Simulation summary

hexagonal GaTe (P63/mmc) by rev-vdW-DF2 -> energy of formation -0.32 eV/atom; vs measured: GaTe (C2/m): formation enthalpy = -78 kJ/mol (298 K, calorimetry)
ScB12 (Fm-3m) by r2SCAN+rVV10 -> energy of formation -0.23 eV/atom